DFT results

1. gas-phase dissociative attachment (e + RuCl3(NH2) → NH2 + RuCl3⁻): CCSD(T)//ωB97X-D3(BJ) (remark: not checked against measurements; some of this molecule's thresholds have a large triples correction) reaction threshold energy from thermochemistry at 0 K -1.28 eV
2. gas-phase dissociative electron attachment e⁻ + AsMe → As⁻ + CH3: ωB97M-V//ωB97X-D3(BJ) (remark: not checked against measurements) reaction threshold energy from thermochemistry at 0 K 1.61 eV